When ScGaTeO6 (P-31c) is calculated with DFT-r2SCAN, the energy separation between the two highest valence bands is 0.00 eV.
When thortveitite-type scandium disilicate is calculated with DFT-r2SCAN, the energy separation between the two highest valence bands is 0.03 eV.
When LaCuTe2 (P2_1/c) is calculated with r2SCAN+rVV10, the energy separation between the two highest valence bands is 0.00 eV.
When CaBiInCl6 (P-31c) is calculated with r2SCAN+rVV10, the energy separation between the two highest valence bands is 0.02 eV.
We ran DFT-r2SCAN on Ca3HfZr2N6 (C2/m) and found that its energy separation between the two highest valence bands is 0.00 eV.
When Rb2AgRhF6 (Fm-3m) is calculated with DFT-r2SCAN, the energy separation between the two highest valence bands is 0.00 eV.
When SrSn2F6 (C2/c) is calculated with DFT-r2SCAN, the energy separation between the two highest valence bands is 0.28 eV.
When NbVO5 (Pnma) is calculated with DFT-r2SCAN, the energy separation between the two highest valence bands is 0.00 eV.
When Na2PbUO6 (R3) is calculated with DFT-r2SCAN, the energy separation between the two highest valence bands is 0.24 eV.
When P2Te2O9 (Cc) is calculated with DFT-r2SCAN, the energy separation between the two highest valence bands is 0.08 eV.
We ran DFT-r2SCAN on CaAu2F8 (P4/mcc) and found that its energy separation between the two highest valence bands is 0.00 eV.
When Ga2GeSe6 (C2/c) is calculated with r2SCAN+rVV10, the energy separation between the two highest valence bands is 0.17 eV.
When C16H20N2OS (P-1) is calculated with r2SCAN+rVV10, the energy separation between the two highest valence bands is 0.29 eV.
We ran DFT-r2SCAN on kyanite-type Al2GeO5 (P-1) and found that its energy separation between the two highest valence bands is 0.07 eV.
When C12H16N2O4S2 (P2_1) is calculated with r2SCAN+rVV10, the energy separation between the two highest valence bands is 0.00 eV.
We ran r2SCAN+rVV10 on RbGa(NH2)4 (P4/n) and found that its energy separation between the two highest valence bands is 0.00 eV.
We ran r2SCAN+rVV10 on NaPbLaBr6 (P-31c) and found that its energy separation between the two highest valence bands is 0.32 eV.
We ran r2SCAN+rVV10 on C26H18Cl6FeN10S2 (P-1) and found that its energy separation between the two highest valence bands is 0.16 eV.
We ran DFT-r2SCAN on Li6MgBr2Cl6 (Fm-3m) and found that its energy separation between the two highest valence bands is 0.00 eV.
We ran r2SCAN+rVV10 on Rb3MgBr5 (I4/mcm) and found that its energy separation between the two highest valence bands is 0.02 eV.
When C8H9NO6 (P-1) is calculated with r2SCAN+rVV10, the energy separation between the two highest valence bands is 0.53 eV.
We ran r2SCAN+rVV10 on K2PrBr5 (Pnma) and found that its energy separation between the two highest valence bands is 0.00 eV.
When Tb3O2(SeO3)2Cl (Pnma) is calculated with DFT-r2SCAN, the energy separation between the two highest valence bands is 0.00 eV.
When Na3Er3TeS8 (R-3m) is calculated with DFT-r2SCAN, the energy separation between the two highest valence bands is 0.72 eV.